Computed values

| formula | symmetry | system | theory | result |
|---|---|---|---|---|
| W2Mo5N7 (tungsten molybdenum nitride) | P-6m2, no. 187 | (0001)-plane biaxial strain: +2% | PET-MAD-S 1.6 (machine-learned potential) | energy relative to the unstrained cell 12.39 meV/atom; mean in-plane stress, positive in tension 9.585 GPa |
| Hf3 P2 S3 | P-62m, no. 189 | (0001) in-plane biaxial strain of -4.5%, no out-of-plane cell relaxation | PET-MAD-S 1.6 (machine-learned potential) | energy relative to the unstrained cell 102.3 meV/atom; mean in-plane stress, positive in tension -21.01 GPa |
| F1 Hg2 I1 | I4mm, no. 107 | - | rev-vdW-DF2 | hole mass (harmonic mean over directions) 0.638 m_e |
| In4NAs3 | Cmmm | - | DFT-PBE | volume 21.1 Å³/atom |